{"formula": "Cu2SiSe3(010)/CdTe(110)", "xc": "r2SCAN+rVV10", "work of separation [J/m²]": 0.315, "shortest distance across [Å]": 2.56, "interface dipole [eV]": 0.226}
{"formula": "Ta(110) on LiTaO3(11−20) (lithium niobate structure)", "xc": "r2SCAN+rVV10 with HSE06 band edges", "electron barrier [eV]": 1.18}